Computed values

1. dangling bond on a Ga atom back-bonded to two As and one O, near the interface between Al₂O₃ and GaAs(001) terminated by Ga, 0.8 Å into the GaAs from interface 1, the upper cation-terminated (001) face of GaAs against Al2O3, total charge -1, reaction: Ga-H + H in a bond of the channel → bare Ga + H2: r2SCAN meta-GGA (remark: one path at one site in one model; the H2 is bound to the site; an end point may not be fully relaxed; the path dips below its start; not checked against measurements) energy of the initial state relative to the neutral dangling bond alone, H2 in the gas and an electron at the conduction edge of GaAs -0.36 eV